We ran PBEsol ΔSCF on r2SCAN+rVV10 geometries on a Cl atom (in Cl3HOW; bonded to W; accepting an H bond from O) of the adsorbed product of the step O-WCl4* + H2O → O-WCl3(OH)* + HCl (earlier: WCl5 binds at O-H and loses Cl as HCl) on α-cristobalite SiO2(101) with 4.9 single silanols per nm² (coverage 0.61 per nm²) (remark: its lab check passed, but had no case like this; the product may have lower forms) and found that its Cl 2p3/2 binding energy (referenced to the vacuum level of the adsorbate-free surface, calibrated to one measured line) is 204.40 eV.
When the reaction Ir(EtCp)(chd)(g) + 3/16 chd(g) → Ir(s) + cyclo[C(CHCH3)CHCHCHCH](g) + C6H6(g) + 9/8 CH4(g) (chd: 1,3-cyclohexadiene) is calculated with CCSD(T) with measured sublimation enthalpies, the heat of reaction at 298 K (ΔH) is -0.14 eV.
We ran r2SCAN+rVV10 on P21/c-phase ZrO2 doped with germanium (3.12% of cations) and containing uncompensated oxygen vacancies (1.56% of oxygen sites) (relaxed lattice parameters and positions (zero stress), one Zr31GeO63 SQS, no configurational averaging) (remark: not checked against measurements) and found that its average low-frequency dielectric constant at constant strain is 19.7, its mean high-frequency relative permittivity is 4.93, its smallest eigenvalue of the static εr tensor at zero strain change is 16.4, its intermediate principal component of the static permittivity tensor (clamped) is 20.7 and its highest principal static relative permittivity at constant strain is 22.1.
We ran RPBE on a Si dangling bond (backed by two Si and one O) near the interface of HfO2/SiO2 on Si(001) (0.6 Å into the Si from interface 1, the upper (001) face of Si against SiO2, total charge 0, reaction: Si-H → bare Si + H in a nearby bond) (remark: one path at one site in one model; the products have a lower arrangement; the same calculation in HSE06 missed its lab check) and found that its Ea,rev is 0.62 eV and its reaction energy, ΔE is 2.22 eV.
We ran DD-PBE0 on HSE06 geometries on B_Si in hafnon (hafnium(IV) silicate) (charge +1, spin 1, about C2v symmetry, nucleus: O with 1 Si at 1.63 Å and 2 Hf at 2.07 to 2.39 Å, 2.82 Å from the atom with the most spin, mean of 2 alike) (remark: a lower, rearranged state exists) and found that its isotropic hyperfine interaction with the oxygen-17 nucleus is -3.88 MHz, its anisotropic ¹⁷O hyperfine coupling constant b (A∥ = a + 2b) is -2.30 MHz and its N↑ − N↓ in the atom's Voronoi cell is 0.035 electrons.
We ran r2SCAN with semicore states on an O atom (bonded to 2 In and 1 Ga at 1.83 to 2.15 Å) in a-In–Ga–Zn–O with cation ratio In:Ga:Zn = 5:1:3 (pristine, quenched model 3) (remark: such values missed their lab check; a learned potential made the glass) and found that its ¹⁷O C_Q is 4.16 MHz.
We ran rev-vdW-DF2 on B substituted for one Mo atom 4.6 Å beneath the Mo/Si-terminated tetragonal MoSi2(110) surface (boron relaxes away from the ideal site) (remark: this method missed its lab check on pure metals; metastable, as the impurity lies lower away from the site) and found that its substitutional impurity formation energy (μ_B set by gaseous BH3 minus 3/2 H2, μ_Mo by bulk solid Mo) is 4.10 eV.
We ran HSE06 ΔSCF on r2SCAN+rVV10 geometries on a surface Zn atom (bonded to 2 O, and to N of the adsorbate; 0.2 Å above the adsorbate-free surface's top heavy atom) beside the adsorbed product of the step Hf(NMe2)4 → Hf(NMe2)3* + NMe2* on pristine (10-10)-oriented slab of wurtzite-phase ZnO (at a coverage of 0.75/nm²) (remark: its lab check passed, but had no case like this; the product may have lower forms) and found that its ΔEB(Zn 2p3/2) relative to the substrate line is 0.31 eV.
When interstitial Ag in monoclinic HfO2 in P21/c (net spin 1 μB at charge +2 and 0 μB at charge +1) is calculated with HISS (remark: such values missed their lab check), the E_rel (q = +2, from the q = +1 geometry) is 1.59 eV and the E_rel (q = +1, from the q = +2 geometry) is 1.61 eV.
When a Ga atom (bonded to 4 O at 1.82 to 1.89 Å) in a-In–Ga–Zn–O with cation ratio In:Ga:Zn = 10:1:1 (pristine, quenched model 2) is calculated with LAK on r2SCAN geometries (remark: such values missed their lab check; a learned potential made the glass), the nuclear quadrupole coupling constant C_Q of ⁷¹Ga is 16.5 MHz.
We ran HSE06 hybrid DFT on C_O in baddeleyite (zirconium(IV) oxide) (charge +2, spin 1, on the O site with 3 Zr at a mean 2.09 Å, about C1 symmetry, nucleus: O with 3 Zr at 2.04 to 2.14 Å, 2.71 Å from the atom with the most spin) (remark: this charge is never the stable one; the ground state is unsure) and found that its ¹⁷O principal hyperfine coupling constant (smallest in magnitude) is -4.82 MHz, its intermediate-magnitude principal value of the ¹⁷O hyperfine tensor is -5.07 MHz, its largest-magnitude principal value of the ¹⁷O hyperfine tensor is -16.8 MHz and its core-polarization contribution to the ¹⁷O isotropic hyperfine coupling constant is 3.09 MHz.
When an N atom (bonded to 2 C and Zr, and to Ru of the surface; one of 2 alike) of intact adsorbed ZrCp(NMe2)3 on bare RuAl(110) (coverage 1.00 per nm²) is calculated with r2SCAN ΔSCF on r2SCAN+rVV10 geometries (remark: its lab check passed, but had no case like this), the BE(N 1s) relative to the Fermi edge with single-line experimental calibration is 398.66 eV.
When a cell of 16 MgO formula units in the NaCl structure with 1 Be substituting for Mg ((001) epilayer, -2% equibiaxial strain, Cm symmetry, pseudocubic axes chosen so that a ≤ b) is calculated with PBEsol on r2SCAN+rVV10 geometries (remark: not checked against measurements), the average a-axis dynamical effective charge of magnesium is 1.94 e, the average Z*bb(Mg) is 1.94 e, the ⟨Z*cc⟩ of Mg is 1.97 e, the average a-axis dynamical effective charge of beryllium is 2.12 e, the average Z*bb(Be) is 2.12 e and the ⟨Z*cc⟩ of Be is 2.01 e.
We ran optB88-vdW//rev-vdW-DF2 on the reaction Rh(CH2CHCHCH2)(Cp)* + O* → Rh(CH2CHCHCH)(Cp)* + OH* on Rh(111) (remark: this method puts whole depositions too far uphill) and found that its ΔE of reaction with adsorbates at infinite separation is -0.36 eV.
When a Zn vacancy close to the interface between an amorphous HfO2 layer and the amorphous InGaZn4O7 beneath it (depth in a-InGaZn4O7 = 2.2 Å, relative to interface 1) is calculated with HSE06 hybrid DFT (remark: one site in one model; the defect moves or rebonds away from this site; includes a wider rearrangement of the stack; this method missed its lab check), the (+2/-2) charge transition level above the a-InGaZn4O7 VBM is 1.32 eV and the (+1/-2) charge transition level above the a-InGaZn4O7 VBM is 1.31 eV.
When an O atom (bonded to 3 In and 1 Zn; 3.84 Å from the defect) at interstitial H (charge -1; as H on metal; nearest metals In at 1.8 Å, In at 2.9 Å, Zn at 3.3 Å, In at 3.4 Å and Zn at 3.5 Å) in a-InGaZnO4 (low density, 5.24 g/cc) is calculated with LAK on r2SCAN geometries (remark: such values missed their lab check; a learned potential made the glass; usually not the lowest form at this charge), the ¹⁷O C_Q is -2.52 MHz.
When the gas-phase reaction HfCpCl3 + SiH3NHSiH3 → Hf(N(SiH3)2)CpCl2 + HCl (second reactant: a molecular model of an imide bridge; surface modeled: silicon nitride) is calculated with ωB97X-D3(BJ), the entropy of reaction at 298 K and 1 bar is -55.8 J/(mol K) and the ΔZPE of reaction is -8.3 kJ/mol.
When RuCl2(CO) on Ru(0001) with 5.9 preadsorbed Cl atoms per nm² (simulation cell of 1.02 nm² in the surface plane) is calculated with r2SCAN+rVV10//rev-vdW-DF2 (remark: the same calculation in rev-vdW-DF2 missed its lab check on clean surfaces; an adsorbed state may be short-lived), the formation energy relative to Ru(s), CH4(g), H2O(g), HCl(g) and H2(g) is 1.14 eV and the change in E_ads with respect to the pristine surface (positive = less strongly bound) is 1.85 eV.
We ran r2SCAN + T-matrix and Boltzmann transport on Cr_Mg in periclase (magnesium monoxide) (charge state +1, 3 unpaired electrons, free-carrier scattering neglected, defect concentration 1 × 10²⁰ cm⁻³) (remark: this method missed its lab check on dopants that give free carriers; leaves out scattering by the defect's spin or reorientation) and found that its phonon thermal conductivity at 300 K with the defect's mass mismatch but unchanged force constants is 47.5 W m-1 K-1.
When an O atom (bonded to 3 In and 1 Zn; 3.92 Å from the defect) at interstitial H (charge +1; as a hydroxyl; nearest metals Ga at 2.5 Å, In at 2.5 Å, In at 2.6 Å, Ga at 2.7 Å and In at 2.8 Å) in a-In–Ga–Zn–O with cation ratio In:Ga:Zn = 4:2:3 is calculated with HSE06 on r2SCAN geometries (remark: such values missed their lab check; a learned potential made the glass), the ¹⁷O C_Q is 2.12 MHz.
We ran PBEsol on rescaled r2SCAN geometries on a substrate-free layer, 0.23 nm thick, parallel to the (110) plane of columbium in #229 (1 ML thick) and found that its N(EF) is 1.75 states/(eV atom).
We ran PBE0-D3(BJ)//ωB97X-D3(BJ) on H atom loss from gaseous BaH2 to form BaH (remark: not checked against measurements) and found that its bond dissociation energy at 0 K is 2.32 eV.
We ran ωB97M-V/SMD//B3LYP-D4 on the aqueous oxidation of the Ge-Ge bond of GeH2(GeH3)-GeH3 (a cluster model of germanium) by H2O2 with F⁻ (1 mol dm⁻³ preassociated etchant, 3 further water molecules treated explicitly, oxidation in one elementary step) (remark: this method missed its lab check; the change with temperature is unreliable; probably too high, as this functional overestimates saddles with a long O-O bond; ωB97M-V's barriers for Ge and SiGe are far above those from measured etch rates) and found that its Gibbs free energy barrier at 80 °C (largest rise from the reactants or any preceding minimum) is 180.8 kJ/mol and its log10 k (Eyring, per bond, k in s⁻¹, 80 °C, 1 M preassociated etchant) is -13.9.
When the reaction Al(EtCp)(CH3)2* → Al(EtCp)(CH3)* + CH3* on Al/Ir-terminated IrAl(110) is calculated with optB88-vdW//rev-vdW-DF2 (remark: the same calculation in rev-vdW-DF2 missed its lab check), the ETS − EIS, with the adsorbed reactant as initial state is 0.36 eV and the apparent activation barrier, referenced to the gas-phase reactant is -2.50 eV.